At the HSE06 on r²SCAN geometries level, an O atom (bonded to 2 In and 1 Ga; 3.07 Å from the defect) at interstitial H (charge -1; as H on metal; nearest metals Ga at 1.6 Å, Ga at 2.9 Å, In at 2.9 Å, In at 3.0 Å and Ga at 3.2 Å) in a-In-Ga-O (cation ratio In:Ga = 3:1) (remark: such values missed their lab check; a learned potential made the glass; usually not the lowest form at this charge) shows a ¹⁷O quadrupole coupling C_Q (eQV_zz/h) of 5.60 MHz.
At the r²SCAN+rVV10 on rev-vdW-DF2 geometries level, an ordered monolayer of the carboxylic acid C12H25NO2 (R-COOH → RCOO* + H*, R = 11-aminoundecyl, H* on a surface anion) on clean Cu$_{2}$O(111) surface (remark: this kind of calculation missed its lab check; a non-stoichiometric surface may be more stable; at one density or more, not every molecule is bonded to the surface; at one density or more, protons moved, so the layer isn't quite the equation's product; at one density or more, includes a rearrangement of the surface) shows a most favorable packing density by energy per molecule (3.23 or 4.84) of 3.23 molecules/nm².
According to DFT-r2SCAN, interfacial diffusion of Ag at the Cu(111)/Ti(0001) coincidence interface (surface cell ratio 4:3, misorientation 30°, Ti strain ε1 = -0.6%, ε2 = -0.6%) (remark: this method missed its lab check; an idealized interface) has a vacancy-mediated migration barrier of substitutional Ag on Cu sites along [$\bar{1}$01], as an Ag–vacancy pair of 0.83 eV and a vacancy-mediated migration barrier of substitutional Ag on Cu sites along [1$\bar{2}$1], as an Ag–vacancy pair of 0.83 eV.
At the DFT-r2SCAN level, oxygen vacancy (V_O) in the vicinity of the Al$_{2}$SiO$_{5}$/GaN(0001) interface (4.0 Å into the amorphous Al2SiO5 from interface 1, the Ga face, (0001), of GaN against Al2SiO5, at a site bonded to 2 Al + 1 Si, Fermi level at the VBM of GaN, against O2 molecules) (remark: one site in one model; a nearby site is lower; a lower state of another sort isn't counted; includes a wider rearrangement of the stack; a lower structure may be missing; not checked against measurements) shows a formation energy (q = +2) of 1.86 eV.
At the TASK on r²SCAN geometries level, BP (F-43m) with C replacing 1.56% of the B atoms (6.7×10²⁰ cm⁻³) (regularly spaced neutral dopants, constrained to the pristine r2SCAN cell, no SO coupling) (remark: not checked against measurements; the mass is rough, as the band is strongly mixed) shows a band velocity at the Fermi surface normalized to the undoped band's (corrected for the dopant array's band folding) of 1.
At the LAK on r²SCAN geometries level, an O atom (bonded to 3 In and 1 Zn; 3.79 Å from the defect) at interstitial H (charge +1; as a hydroxyl; nearest metals Zn at 2.4 Å, Zn at 2.5 Å, In at 2.6 Å, Ga at 2.6 Å and Ga at 2.8 Å) in amorphous In-Ga-Zn-O (In:Ga:Zn = 4:1:1) (remark: such values missed their lab check; a learned potential made the glass) shows a ¹⁷O quadrupole coupling C_Q (eQV_zz/h) of 2.80 MHz.
According to RPBE-D3(0) on r²SCAN+rVV10 geometries, one Si atom on free-standing graphene with a six-atom hole (one ring) whose 6 rim atoms each carry one F (remark: r2SCAN+rVV10 missed the one such barrier measured; partly strain, at r2SCAN+rVV10's lattice constant) has an E$_{TS}$ for permeation (relative to the free atom) of -0.72 eV and an energy relative to an adatom on the pristine sheet, at the transition state for passing through of -0.29 eV.
According to DFT-r2SCAN, the vacancy-carbon pair (VB–CAs) in zincblende BAs (charge -1, C3v symmetry, atom: the defect's C, with 3 B as neighbours) (remark: the ground state's spin is unsure; another spin is lower in r2SCAN) has a highest local vibrational mode (LVM) frequency with only this atom allowed to move of 724 cm-1, an Einstein wavenumber along the intermediate principal axis (all other atoms fixed) of 723 cm-1 and an Einstein-oscillator wavenumber ν̃_E for one atom vibrating along its axis of smallest force constant in an otherwise rigid lattice of 489 cm-1.
At the harmonic transition-state theory on r²SCAN+rVV10//rev-vdW-DF2 level, the HF(a) → F(a) + H(a) dissociation step on the Pt(111) facet (remark: the same calculation in rev-vdW-DF2 missed its lab check on barriers) shows a log10 of the forward rate constant in s⁻¹ at 200 °C of 4.3, a log10 of the forward rate constant in s⁻¹ at 300 °C of 5.4, a log10 of the forward rate constant in s⁻¹ at 400 °C of 6.1, a log10(k$_{rev}$/s⁻¹) at 300 °C, per site at unit coverages of 9.3 and a log10 γ at 300 °C, γ = reaction probability per gas-surface collision of -5.6.
At the harmonic transition-state theory on r²SCAN+rVV10//rev-vdW-DF2 level, the reaction Ru(CH2CHCHCH2)(PhEt)* → Ru(CH2CHCHCH)(PhEt)* + H* on Ru(10-15) precovered with 5.9 NH per nm² (1.69 nm² cell, PhEt: ethylbenzene) (remark: the same calculation in rev-vdW-DF2 missed its lab check on clean surfaces' barriers; the layer rearranges into a higher form than its reference, and a lower one may exist; the search may have missed a lower arrangement of the layer; may be too fast, as any rise to the separated fragments isn't counted) shows a log10 of the forward rate constant in s⁻¹ at 200 °C of 6.1, a log10 of the forward rate constant in s⁻¹ at 300 °C of 7.3, a log10 of the forward rate constant in s⁻¹ at 400 °C of 8.1 and a log10 γ (reaction probability per gas-phase collision with the surface, no blocking by the layer, 300 °C) of 0.0.
At the DFT-r2SCAN level, the hydrogen-nitrogen pair (H$_\text{i}$–N$_\text{C}$) in C (Fd$\bar{3}$m, no. 227) (charge +1, C3v symmetry, local vibrational mode: the only one, mainly a stretch of N-H) (remark: rough, as the stretch pulls hard on its neighbours) shows a harmonic frequency ω of 2599 cm-1 and a harmonic frequency with the defect's H replaced by D of 1866 cm-1.
At the optB86b-vdW on r²SCAN geometries level, solute V atoms in titanium silicide TiSi (Pnma, no. 62) (element-rich limits at μ$_{i}$ = μ$_{i}$(pure element) or where a vacancy formation energy reaches zero, other compounds neglected) (remark: not checked against measurements) shows an equilibrium interstitial diffusion activation energy Q in the Ti-rich limit, measured from its lowest-energy site of 3.94 eV and an equilibrium interstitial diffusion activation energy Q in the Si-rich limit, measured from its lowest-energy site of 5.49 eV.
At the PBEsol on HSE06 geometries level, yttrium-site aluminum (AlY) in cubic Y$_{2}$O$_{3}$ (Ia$\bar{3}$, no. 206) (charge +2, spin 1, on the Y site with 6 O at a mean 2.28 Å, about C2 symmetry, nucleus: Al with 4 O at 1.82 to 1.86 Å, part of the defect, 2.89 Å from the atom with the most spin) (remark: the isotropic part lacks core polarization) shows an isotropic component of the aluminum-27 hyperfine interaction of -4.85 MHz and an axial part b of the aluminum-27 hyperfine interaction (A∥ = A$_{iso}$ + 2b) of 0.12 MHz.
According to ωB97X-D3(BJ), the transition state of the gas-phase ligand exchange Ni(acac)2 + SiH3N(CH3)2 → Ni(N(CH3)2)(acac) + SiH3OC(CH3)(CHC(CH3)(O)) (triplet path, step 1 of 2; acac: acetylacetonate) has a d(Si–O) for the bond formed by the reaction of 1.77 Å and a Mayer bond order (MBO) of the Si–O bond created during the reaction of 0.72.
According to DFT-HSE06, the zinc-aluminum pair (ZnGa–AlGa) in monoclinic Ga$_{2}$O$_{3}$ (charge +1, spin 1, on the Ga site with 4 O at a mean 1.84 Å and the Ga site with 6 O at a mean 2.00 Å, about C1 symmetry, nucleus: O with 2 Ga at 1.91 to 2.02 Å and 1 Zn at 2.00 Å, 3.13 Å from the atom with the most spin) has an atomic p spin population ρ$_{p}$ (PAW sphere) of 0.581 electrons.
At the r²SCAN+rVV10//rev-vdW-DF2 level, the reaction 2 Ni(iPr-amd)2(g) + SiCl4(g) + 8 H2(g) → Ni2Si(s) + 4 CH3CH(CH3)NCHCH3(g) + 4 CH3CHCH2(g) + 4 HCl(g) + 4 NH3(g) (iPr-amd: N,N'-diisopropylacetamidinate) (remark: this method missed its lab check, putting depositions too far uphill) shows a ΔE$_{rxn}$ (electronic) of 1.03 eV, a ΔG at 200 °C with each gas at 1 bar of -3.96 eV, a ΔG at 300 °C with each gas at 1 bar of -5.09 eV and a ΔG at 400 °C with each gas at 1 bar of -6.18 eV.
According to HSE06 on r²SCAN geometries, a Zn atom (bonded to 4 O; 3.65 Å from the defect) (the lower in coupling of 2 such) at an O vacancy (charge 0; the missing O was bonded to 1 In and 2 Zn; nearest metals Zn at 1.4 Å, Zn at 1.7 Å, In at 1.9 Å, Zn at 3.4 Å and Zn at 3.5 Å) in a-In-Zn-O (cation ratio In:Zn = 1:1) (remark: such values missed their lab check; a learned potential made the glass) has an electric quadrupole interaction constant C_Q(⁶⁷Zn) of -14.8 MHz.
According to r²SCAN on r²SCAN+rVV10 geometries, the reaction Si-H + HBr → Si-Br + H2 of one molecule with one Si-H bond in Si$_{46}$N$_{32}$C$_{26}$H$_{28}$ model of a-SiCN:H at 21 at% H (one site selected for low TS energy, d(Si–H) = 1.49 Å, attacked Si with 1 H and 3 C neighbors, leaving H with 1 Si) (remark: the same calculation in r2SCAN+rVV10 missed its lab check on reaction energies; the glass is a bond-switching model; this glass's gap and easiest reactions may be those of defects) has an E$_{products}$ − E$_{reactants}$ (free molecule and empty glass as reactants, byproduct removed to the gas phase) of -0.75 eV.
At the HSE06 ΔSCF on r²SCAN+rVV10 geometries level, a surface Hf atom (bonded to 6 O, and to F of the adsorbate; 1.8 Å below the adsorbate-free surface's top heavy atom) beside intact adsorbed TiF4 on amorphous HfO$_{2}$ with 6.7 OH groups/nm² (0.84 nm⁻² coverage) (remark: its lab check passed, but had no case like this; one small patch, and a learned potential made the glass; partly dissociated, with a bond stretched by over 18%; its calibration, in a metal, may not carry over; a bond of the surface opens; less sure for a transition metal in a compound) shows a Hf 4f7/2 binding energy (referenced to the vacuum level of the adsorbate-free surface, calibrated to one measured line) of 21.24 eV.
According to LAK on r²SCAN geometries, a Zn atom (bonded to 4 O; to 5 O without the defect; 1.95 Å from the defect) at an O vacancy (charge 0; the missing O was bonded to 1 Ga and 3 Zn; nearest metals Ga at 1.4 Å, Zn at 1.7 Å, Zn at 2.0 Å, Zn at 2.3 Å and Zn at 3.4 Å) in a-Ga-Zn-O (cation ratio Ga:Zn = 1:5) (remark: such values missed their lab check; a learned potential made the glass) has an electric quadrupole interaction constant C_Q(⁶⁷Zn) of -32.0 MHz.
According to PBEsol at r²SCAN's lattice, the silicon-niobium pair (SiZr–NbZr) in baddeleyite (ZrO$_{2}$) (charge +1, C1 symmetry, local vibrational mode: the 2nd highest of 2, mainly a stretch of O-Si) (remark: its lab check passed, but had no case like this) has a harmonic frequency ω of 838 cm-1.
At the ωB97M-V//ωB97X-D3(BJ) level, the gas-phase dissociative ionization e⁻ + CrCp(OH) → CrCp⁺ + OH + 2 e⁻ (remark: not checked against measurements) shows a thermodynamic energy threshold E$_{thr}$ at 0 K of 10.70 eV.
According to DFT-r2SCAN, an O atom (bonded to 3 In and 1 Zn; 3.48 Å from the defect) at interstitial H (charge -1; as a hydroxyl; nearest metals Zn at 2.6 Å, In at 2.7 Å, Ga at 2.8 Å, In at 2.9 Å and In at 2.9 Å) in amorphous In-Ga-Zn oxide (In:Ga:Zn = 5:1:6) (remark: such values missed their lab check; a learned potential made the glass; it may ionize in a larger cell; metals trap two of the electrons, and in HSE06 such forms are almost never as stable as charge +1; the sign means little, as η is near 1) has a ¹⁷O quadrupole coupling C_Q (eQV_zz/h) of -1.98 MHz and a η$_{Q}$ of 0.98.
According to LAK with a full core hole on r²SCAN geometries, an O atom (of a hydroxyl; neighbours Ga at 1.89 Å (which has 5 O), Zn at 2.00 Å (4 O); H at 0.976 Å; 0.98 Å from the defect) at interstitial H (charge +1; as a hydroxyl; nearest metals Ga at 2.4 Å, Zn at 2.6 Å, Ga at 2.7 Å, Ga at 3.3 Å and In at 3.4 Å) in amorphous In-Ga-Zn oxide (In:Ga:Zn = 1:2:1) (1 eV broadening, energy scale calibrated to ZnO's measured peak) (remark: such values missed their lab check; a learned potential made the glass) has an O K-edge XANES onset energy at σ = 0.25 Mb of 533.99 eV, a centre of gravity of the oxygen K-edge X-ray absorption spectrum over 528–548 eV of 539.07 eV and an O K-edge NEXAFS peak energy (sole peak) of 537.7 eV.
At the rev-vdW-DF2 level, CH$_{3}$C(O)CHCCH$_{2}$ adsorbed on Al/Cu-terminated η2-CuAl(001) (axes b < c < a) shows a shortest C–Al bond length between adsorbate and surface of 2.01 Å, a shortest O–Al bond length between adsorbate and surface of 1.81 Å, a r$_{max}$(C–C), adsorbate-internal bonds of 1.50 Å and a length of the C–O bond in the adsorbed state of 1.31 Å.
According to HSE06 on r²SCAN geometries, an In atom (with a share of the trapped electrons; neighbours O at 2.14, 2.20 and 2.21 Å; nearest metal Zn at 2.57 Å; 1.72 Å from the defect) at an O vacancy holding one H (charge -1; as H on metal; the missing O was bonded to 1 In, 1 Ga and 2 Zn; nearest metals In at 1.7 Å, Zn at 2.1 Å, Zn at 2.2 Å, Ga at 2.6 Å and Ga at 3.5 Å) in amorphous In-Ga-Zn oxide (In:Ga:Zn = 1:1:2) (remark: such values missed their lab check, which had only other elements; a learned potential made the glass; metals trap two of the electrons, and in HSE06 such forms are almost never as stable as charge +1) has a ¹¹⁵In C_Q of -415 MHz and a η$_{Q}$ of 0.58.
At the B3LYP-D4/C-PCM level, the third transition state for Ge–Si bond cleavage in Ge(SiH$_{3}$)(OH)F-SiH$_{3}$ (SiGe cluster model) by HF in water (3 further explicit waters, etchant at 1 mol/L, associative path; at this point: 2 H transfers) shows a Ge-Si bond distance (bond to the leaving group) of 4.018 Å and an imaginary-mode frequency ν$_{i}$ (magnitude) of 509 cm-1.
At the BEEF-vdW on rescaled rev-vdW-DF2 geometries level, near-surface diffusion of N deeper into Al/Ru-terminated RuAl(110) (5.3 nitrogen adatoms per square nanometer (4 per cell), all left on the surface but the most weakly bound, which moves from its best surface site to its best buried site no deeper than 2.15 Å) (remark: not checked against measurements) shows an overall ΔE‡ (no ZPE correction) of 1.37 eV.
At the DFT-r2SCAN level, an O vacancy with added N near the interface of amorphous HfO2 on amorphous SiO2 (model 2) (1.0 Å into the amorphous HfO2 from interface 1) (remark: one site in one model; a metastable level in HSE06; the same calculation in HSE06 missed its lab check) shows a (+2/+1) charge transition level above the a-HfO$_{2}$ VBM of 1.66 eV and a (+1/0) charge transition level above the a-HfO$_{2}$ VBM of 0.52 eV.
According to HSE06 on r²SCAN geometries, a Ga atom (bonded to 4 O; 3.35 Å from the defect) at an O vacancy (charge 0; the missing O was bonded to 2 Ga and 1 Zn; nearest metals Ga at 1.5 Å, Ga at 1.6 Å, Zn at 2.4 Å, Ga at 3.3 Å and Zn at 3.5 Å) in amorphous In-Ga-Zn oxide (In:Ga:Zn = 1:3:6) (remark: such values missed their lab check; a learned potential made the glass) has a gallium-71 quadrupolar coupling C_Q of 11.6 MHz.
At the ωB97M-V/SMD//B3LYP-D4 level, hydrolytic Si–O bond scission by water alone in aqueous Si(OH)$_{3}$-OSn(OH)$_{3}$ (a molecular model of tin silicate) (microsolvated by 3 additional waters, in pure water, associative channel) (remark: this method missed its lab check; the change with temperature is unreliable; the metal has fewer neighbors than in many solids, so may react far more easily than its film; the metal may hold too few waters; forms with a further bridge, which can be much lower, were left out) shows an effective activation Gibbs energy at 80 °C (maximum rise above the lowest preceding minimum, reactants included) of 60.0 kJ mol⁻¹, a lg(k/s⁻¹) per bond from Eyring theory in pure H2O at 80 °C of 4.0, an effective activation Gibbs energy at 160 °C (maximum rise above the lowest preceding minimum, reactants included) of 62.5 kJ mol⁻¹ and a lg(k/s⁻¹) per bond from Eyring theory in pure H2O at 160 °C of 5.4.
According to harmonic transition-state theory on rev-vdW-DF2, the reaction SiH3CH3* → SiH2CH3* + H* on Si-terminated IrSi(011) (axes b < a < c) precovered with 8.9 CH3 per nm² (slab cell with a surface area of 1.57 nm²) (remark: this method missed its lab check on clean surfaces' barriers; the layer rearranges into a lower form than its reference; the layer has a lower arrangement that the search missed; counts from the reactant's rearranged layer; the top may be too high, as its layer is in a higher form than the reactant's) has a log10 of the forward rate constant in s⁻¹ at 200 °C of -10.6, a log10 of the forward rate constant in s⁻¹ at 300 °C of -6.8 and a log10 of the forward rate constant in s⁻¹ at 400 °C of -4.2.